When an O atom (bonded to 1 In, 2 Ga and 1 Zn; 3.88 Å from the defect) at interstitial H (charge -1; as a hydroxyl; nearest metals Zn at 2.4 Å, Ga at 2.4 Å, Ga at 2.8 Å, Ga at 3.4 Å and Ga at 3.6 Å) in a-InGaZnO₄ (cooling rate 270 K/ps) is calculated with r2SCAN meta-GGA (remark: not checked against measurements; a learned potential made the glass; metals trap two of the electrons, and in HSE06 such forms are almost never as stable as charge +1; includes a lasting rearrangement of the glass; without the cell's charged background, about 0.2 eV higher per unit of positive charge; with the core hole its sign may differ), the ΔEB(O 1s, initial state) with respect to the pristine-film O average is 0.15 eV and the O 1s binding energy shift in the initial-state approximation, relative to the same atom without the defect is -0.18 eV.